{"compound": "a-TiO2 slab with 4.1 surface OH per nm²", "system": "MoOF4 adsorbed, 1.46 nm² cell", "method": "transition-state theory on ωB97M-V//r²SCAN+rVV10", "remark": "not checked against measurements; one patch of a glass that a learned potential made", "k_B T² d ln k_des/dT for molecular desorption at 250 °C [eV]": 1.32, "log10 of the molecular desorption rate constant in s⁻¹ at 150 °C": 2.4, "log10 of the molecular desorption rate constant in s⁻¹ at 250 °C": 5.4, "log10 of the molecular desorption rate constant in s⁻¹ at 350 °C": 7.4, "log10 of the molecular desorption rate constant in s⁻¹ at 450 °C": 8.9}
{"compound": "hydroxylated monoclinic ZrO2 (-111) surface with a bridging OH density of 4.5 nm⁻²", "system": "MoCl5 adsorbed on a full inhibitor layer of acetylacetone (enol) (bound by Hacac + OH* → C5H7O2* + H2O; 3.0 per nm²), less one molecule per cell,, 1.33 nm² cell", "method": "transition-state theory on HSE06-D3(BJ)//r²SCAN+rVV10", "remark": "not checked against measurements; the reference layer relaxed to a lower form; with estimated vibrations", "k_B T² d ln k_des/dT for molecular desorption at 400 °C [eV]": 0.71, "log10 of the molecular desorption rate constant in s⁻¹ at 250 °C": 9.7, "log10 of the molecular desorption rate constant in s⁻¹ at 400 °C": 11.3, "log10 of the molecular desorption rate constant in s⁻¹ at 550 °C": 12.2}
{"compound": "a-SiO2 slab with 4.1 surface OH per nm²", "system": "bis(2,4-dimethylpentadienyl)ruthenium adsorbed on a full inhibitor layer of bis(dimethylamino)dimethylsilane (bound by SiMe2(NMe2)2 + H* → SiC4H12N* + C2H7N; 2.1 per nm²), 1.45 nm² cell", "method": "transition-state theory on ωB97M-V//r²SCAN+rVV10", "remark": "not checked against measurements; one patch of a glass that a learned potential made; the slab has a lower form; with estimated vibrations", "k_B T² d ln k_des/dT for molecular desorption at 250 °C [eV]": 0.87, "log10 of the molecular desorption rate constant in s⁻¹ at 150 °C": 8.5, "log10 of the molecular desorption rate constant in s⁻¹ at 250 °C": 10.5, "log10 of the molecular desorption rate constant in s⁻¹ at 350 °C": 11.9}
{"compound": "clean Cu(111)", "system": "methanethiol adsorbed, 0.88 nm² cell", "method": "transition-state theory on rev-vdW-DF2//r²SCAN+rVV10", "remark": "this method missed its lab check on desorption", "k_B T² d ln k_des/dT for molecular desorption at 250 °C [eV]": 0.58, "log10 of the molecular desorption rate constant in s⁻¹ at 150 °C": 9.0, "log10 of the molecular desorption rate constant in s⁻¹ at 250 °C": 10.3, "log10 of the molecular desorption rate constant in s⁻¹ at 350 °C": 11.2, "log10 of the molecular desorption rate constant in s⁻¹ at 450 °C": 11.8}
{"compound": "clean Mo(110)", "system": "hexamethyldisilazane adsorbed, 1.12 nm² cell", "method": "transition-state theory on optB88-vdW//r²SCAN+rVV10", "remark": "not checked against measurements", "k_B T² d ln k_des/dT for molecular desorption at 250 °C [eV]": 0.91, "log10 of the molecular desorption rate constant in s⁻¹ at 150 °C": 8.7, "log10 of the molecular desorption rate constant in s⁻¹ at 250 °C": 10.8, "log10 of the molecular desorption rate constant in s⁻¹ at 350 °C": 12.2, "log10 of the molecular desorption rate constant in s⁻¹ at 450 °C": 13.2}
{"compound": "amorphous Si3N4 with 4.3 NH2 and 4.3 NH per nm²", "system": "tricarbonyl(cycloheptatriene)molybdenum adsorbed, 1.16 nm² cell", "method": "transition-state theory on rev-vdW-DF2//r²SCAN+rVV10", "remark": "not checked against measurements; one patch of a glass that a learned potential made; the slab has a lower form", "k_B T² d ln k_des/dT for molecular desorption at 250 °C [eV]": 0.68, "log10 of the molecular desorption rate constant in s⁻¹ at 150 °C": 9.7, "log10 of the molecular desorption rate constant in s⁻¹ at 250 °C": 11.3, "log10 of the molecular desorption rate constant in s⁻¹ at 350 °C": 12.3, "log10 of the molecular desorption rate constant in s⁻¹ at 450 °C": 13.0}
{"compound": "clean W(110)", "system": "tetraisopropoxohafnium adsorbed on a full inhibitor layer of butanethiol (bound by BuSH → C4H9* + S* + ½ H2; 2.7 per nm²), 1.48 nm² cell", "method": "transition-state theory on rev-vdW-DF2//r²SCAN+rVV10", "remark": "not checked against measurements; its electronic state is in doubt; with estimated vibrations", "k_B T² d ln k_des/dT for molecular desorption at 250 °C [eV]": 0.80, "log10 of the molecular desorption rate constant in s⁻¹ at 150 °C": 10.3, "log10 of the molecular desorption rate constant in s⁻¹ at 250 °C": 12.2}
{"compound": "bare TiN(100) surface", "system": "(cyclopentadienyl)trimethoxohafnium adsorbed, 1.16 nm² cell", "method": "transition-state theory on r²SCAN+rVV10", "remark": "not checked against measurements; crowded by its periodic images", "k_B T² d ln k_des/dT for molecular desorption at 250 °C [eV]": 3.32, "log10 of the frequency factor for molecular desorption in s⁻¹ at 250 °C": 22.9, "log10 of the molecular desorption rate constant in s⁻¹ at 150 °C": -16.7, "log10 of the molecular desorption rate constant in s⁻¹ at 250 °C": -9.1, "log10 of the molecular desorption rate constant in s⁻¹ at 350 °C": -4.0, "log10 of the molecular desorption rate constant in s⁻¹ at 450 °C": -0.3}
{"compound": "bare C54-phase TiSi2(001)", "system": "tricarbonyl(trimethylenemethane)ruthenium adsorbed on a full inhibitor layer of trimethoxy(propyl)silane (bound by Si(nPr)(OMe)3 → SiC5H13O2* + CH3O*; 1.3 per nm²), less one molecule per cell,, 1.57 nm² cell", "method": "transition-state theory on r²SCAN+rVV10", "remark": "not checked against measurements; the slab has a lower form; with estimated vibrations", "k_B T² d ln k_des/dT for molecular desorption at 250 °C [eV]": 3.22, "log10 of the frequency factor for molecular desorption in s⁻¹ at 250 °C": 19.2, "log10 of the molecular desorption rate constant in s⁻¹ at 150 °C": -19.2, "log10 of the molecular desorption rate constant in s⁻¹ at 250 °C": -11.8, "log10 of the molecular desorption rate constant in s⁻¹ at 350 °C": -6.9}
{"compound": "a-Al2O3 slab with 7.2 surface OH per nm²", "system": "PH3 adsorbed, 1.11 nm² cell", "method": "transition-state theory on rev-vdW-DF2//r²SCAN+rVV10", "remark": "not checked against measurements; includes a surface proton's move; one patch of a glass that a learned potential made; the slab has a lower form", "k_B T² d ln k_des/dT for molecular desorption at 250 °C [eV]": 0.31, "log10 of the molecular desorption rate constant in s⁻¹ at 150 °C": 11.0, "log10 of the molecular desorption rate constant in s⁻¹ at 250 °C": 11.8, "log10 of the molecular desorption rate constant in s⁻¹ at 350 °C": 12.2, "log10 of the molecular desorption rate constant in s⁻¹ at 450 °C": 12.5}
{"compound": "amorphous WO3, OH coverage 4.1 nm⁻² (native WOx model)", "system": "tetrakis(dimethylamido)hafnium adsorbed on a full inhibitor layer of acetic acid (bound by AcOH + OH* → C2H3O2* + H2O; 3.4 per nm²), less one molecule per cell,, 1.46 nm² cell", "method": "transition-state theory on HSE06-D3(BJ)//r²SCAN+rVV10", "remark": "not checked against measurements; one patch of a glass that a learned potential made; with estimated vibrations", "k_B T² d ln k_des/dT for molecular desorption at 250 °C [eV]": 1.36, "log10 of the molecular desorption rate constant in s⁻¹ at 150 °C": 6.3, "log10 of the molecular desorption rate constant in s⁻¹ at 250 °C": 9.4, "log10 of the molecular desorption rate constant in s⁻¹ at 350 °C": 11.4}
{"compound": "clean Ru(0001)", "system": "MoCl5 adsorbed on a full inhibitor layer of acetic acid (bound by AcOH → C2H3O2* + ½ H2; 7.6 per nm²), less one molecule per cell,, 1.57 nm² cell", "method": "transition-state theory on rev-vdW-DF2//r²SCAN+rVV10", "remark": "not checked against measurements; the adsorbed precursor is ionized, so this holds only at about one per cell; with estimated vibrations", "k_B T² d ln k_des/dT for molecular desorption at 400 °C [eV]": 1.34, "log10 of the molecular desorption rate constant in s⁻¹ at 250 °C": 3.9, "log10 of the molecular desorption rate constant in s⁻¹ at 400 °C": 6.8, "log10 of the molecular desorption rate constant in s⁻¹ at 550 °C": 8.6}
{"compound": "NH2/NH3-terminated AlN(0001), with NH2 on 3/4 and NH3 on 1/4 of the topmost Al atoms", "system": "(2,4-dimethylpentadienyl)(ethylcyclopentadienyl)ruthenium adsorbed, 1.00 nm² cell", "method": "transition-state theory on optB88-vdW//r²SCAN+rVV10", "remark": "not checked against measurements; crowded by its periodic images; the polar slab has an unscreened field", "k_B T² d ln k_des/dT for molecular desorption at 250 °C [eV]": 0.87, "log10 of the molecular desorption rate constant in s⁻¹ at 150 °C": 7.3, "log10 of the molecular desorption rate constant in s⁻¹ at 250 °C": 9.3, "log10 of the molecular desorption rate constant in s⁻¹ at 350 °C": 10.7, "log10 of the molecular desorption rate constant in s⁻¹ at 450 °C": 11.6}
{"compound": "amorphous HfO2 with 6.7 OH per nm²", "system": "diethyl sulfide adsorbed, 1.19 nm² cell", "method": "transition-state theory on rev-vdW-DF2//r²SCAN+rVV10", "remark": "not checked against measurements; one patch of a glass that a learned potential made", "k_B T² d ln k_des/dT for molecular desorption at 250 °C [eV]": 0.92, "log10 of the molecular desorption rate constant in s⁻¹ at 150 °C": 5.9, "log10 of the molecular desorption rate constant in s⁻¹ at 250 °C": 8.0, "log10 of the molecular desorption rate constant in s⁻¹ at 350 °C": 9.4, "log10 of the molecular desorption rate constant in s⁻¹ at 450 °C": 10.4}
{"compound": "a-Ta2O5 slab with 4.7 surface OH per nm²", "system": "dichlorobis(cyclopentadienyl)hafnium adsorbed, 1.27 nm² cell", "method": "transition-state theory on ωB97M-V//r²SCAN+rVV10", "remark": "not checked against measurements; one patch of a glass that a learned potential made; the slab has a lower form", "k_B T² d ln k_des/dT for molecular desorption at 250 °C [eV]": 1.50, "log10 of the molecular desorption rate constant in s⁻¹ at 150 °C": 0.5, "log10 of the molecular desorption rate constant in s⁻¹ at 250 °C": 3.9, "log10 of the molecular desorption rate constant in s⁻¹ at 350 °C": 6.2, "log10 of the molecular desorption rate constant in s⁻¹ at 450 °C": 7.9}
{"compound": "OH-covered Cu2O(100) (5.6 bridging OH per nm²), a model for native Cu oxide", "system": "HfCl4 adsorbed on a full inhibitor layer of ethanol (bound by EtOH + OH* → C2H5O* + H2O; 5.6 per nm²), less one molecule per cell,, 1.43 nm² cell", "method": "transition-state theory on rev-vdW-DF2//r²SCAN+rVV10", "remark": "not checked against measurements; with estimated vibrations", "k_B T² d ln k_des/dT for molecular desorption at 250 °C [eV]": 0.65, "log10 of the molecular desorption rate constant in s⁻¹ at 150 °C": 9.7, "log10 of the molecular desorption rate constant in s⁻¹ at 250 °C": 11.2, "log10 of the molecular desorption rate constant in s⁻¹ at 350 °C": 12.2}